MS1 gives epsilon1-tricopper germanide (Pmmn, no. 59) (ε_biax = +2% in the (010) plane) a density of states within about 0.2 eV of the Fermi energy of 0.275 states/eV per atom. SG4 predicts that cubic MgTaRh2 (Fm-3m, no. 225) has a V/N of 15.1 Å3/atom. GGA-PBEsol gives tetragonal Al4PAs2Sb (P-42m, no. 111) (-1.2% strain applied along the [110] axis) (remark: without LO-TO splitting) a maximum zone-center phonon frequency (no LO-TO splitting) of 390 cm^-1. r²SCAN gives orthorhombic CaScGe2 (Amm2, no. 38) (constrained to the YScGe2 lattice) an electron-phonon resistivity at 300 K of 48.8 μΩ·cm. HSE06 predicts that tetragonal Li2Be2PSb (P4mm, no. 99) has a lowest Γ-point phonon frequency excluding acoustic modes (imaginary reported as negative) of 107.5 cm^-1. r2SCAN+rVV10 gives orthorhombic CaZr2TeO8 (Cmmm, no. 65) (ε_biax = -1.5% in the (001) plane) a V/N of 12.5 Å3/atom. PET-OMat-S (machine-learned potential) gives hexagonal HfAu5 (P-62m, no. 189) an elastic stiffness constant C44 of 21.51 GPa, a ν (Hill average) of 0.384, an isotropic aggregate VP of 3.238 km s⁻¹, a shear sound speed (polycrystalline) of 1.404 km s⁻¹ and a θD from the mean sound velocity of 179.6 K. MACE-MPA-0+D3(BJ) (machine-learned potential) predicts that monoclinic Al4GeO8 (C2/m, no. 12) has an enthalpy of formation of -2.92 eV per atom.